r2SCAN+rVV10 run on amorphous SiO2 with 4.1 OH/nm², band of the Si-O stretch of OH bonded to Si (mixed with the motion of the slab's own bonds; the higher in wavenumber of 2 such; 2 modes per cell) at the reacting site before the step O-H* + O-Hf(C5H5)(NMe2)2* → (O)2Hf(C5H5)(NMe2)* + HNMe2 (earlier: HfCp(NMe2)3 binds at O-H and loses NMe2 as HNMe2), 1.5 nm² cell (remark: such values missed their lab check in r2SCAN+rVV10; one small patch, and a learned potential made the glass) finished: lowest harmonic frequency in the band = 982 cm-1, position of the band's highest-lying mode in the harmonic approximation = 1008 cm-1, harmonic vibrational frequency for an electric field normal to the surface = 1008 cm-1, ν̃_harm for in-plane polarised light = 990 cm-1